| Compound | Space group | System | Method | Remark | Result |
|---|---|---|---|---|---|
| ZnO | - | complex of a zinc vacancy and fluorine on the oxygen site, charge 0, spin 1/2, about C1 symmetry, nucleus: O with 3 Zn at 1.89 Å, 3.53 Å from the atom with the most spin | r2SCAN on HSE06 geometries | in a test radical the isotropic part was over 25% off the all-electron value | ¹⁷O isotropic hyperfine coupling constant -10.2 MHz; ¹⁷O axial hyperfine parameter b with A∥ = a + 2b -11.6 MHz |
| reaction Si(CH3)2(N(C(CH3)(NCH3))(CH3))* → Me-amd* + Si(CH3)2* on Ni(111) | - | Me-amd: N,N'-dimethylacetamidinate | rev-vdW-DF2 | not checked against measurements | ΔEr (each adsorbed species calculated separately) 0.04 eV |
| bixbyite In2O3 | Ia-3 | Si on In's site next to interstitial O, charge 0, spin 1/2, on the In site with 6 O at a mean 2.19 Å, about C1 symmetry, nucleus: In with 6 O at 2.07 to 2.28 Å, 2.07 Å from the atom with the most spin | DFT-HSE06 | this charge is never the stable one | NQCC of ¹¹⁵In 160 MHz; quadrupole asymmetry parameter 0.89; local spin population from Voronoi analysis -0.005 electrons; local s-channel spin population (PAW-sphere projection) -0.004 electrons; p-orbital spin population in the atom's PAW sphere -0.006 electrons |
| amorphous In-Ga-O with In:Ga = 1:2 | - | O atom (bonded to 2 In and 1 Ga; 3.46 Å from the defect) at an O vacancy (charge +2; the missing O was bonded to 4 In; nearest metals In at 2.0 Å, In at 2.2 Å, In at 2.5 Å, Ga at 3.2 Å and In at 3.5 Å) | DFT-r2SCAN | not checked against measurements; a learned potential made the glass; includes a lasting rearrangement of the glass; without the cell's charged background, about 0.2 eV higher per unit of positive charge; with the core hole its sign may differ | ΔEB(O 1s, initial state) with respect to the pristine-film O average -0.21 eV; initial-state O 1s core-level shift (CLS) from the same atom's binding energy in the pristine structure 0.05 eV |